r2SCAN meta-GGA gives hexagonal YbGaAl [P6₃/mmc] a worst-axis ρ0λ of 18.0 ×10⁻¹⁶ Ω m².

r2SCAN meta-GGA gives tetragonal ScMg₂TiCu₄ [P4/mmm] a worst-axis ρ0λ of 11.6 ×10⁻¹⁶ Ω m².

r2SCAN meta-GGA gives tetragonal La₂MgAlN [P4/mmm] a worst-axis ρ0λ of 46.0 ×10⁻¹⁶ Ω m².

r2SCAN meta-GGA gives orthorhombic Ca₃Cu₇Ge₄ [Imm2] a worst-axis ρ0λ of 47.9 ×10⁻¹⁶ Ω m².

r2SCAN+U predicts that InW3O9 [P6mm] has a worst-axis ρ0λ of 52.0 ×10⁻¹⁶ Ω m² and a spin polarization P of the electric current of 20 %.

r2SCAN meta-GGA predicts that Mo3OsBe8 [P3m1] has a worst-axis ρ0λ of 17.4 ×10⁻¹⁶ Ω m².

r2SCAN meta-GGA predicts that tetragonal Sc₄Co₃Zn [P4/mmm] has a worst-axis ρ0λ of 13.0 ×10⁻¹⁶ Ω m² and a spin polarization P of the electric current of 71 %.

r2SCAN meta-GGA gives triclinic In₃Ga₂Sn₃ [P1̄] a worst-axis ρ0λ of 15.5 ×10⁻¹⁶ Ω m².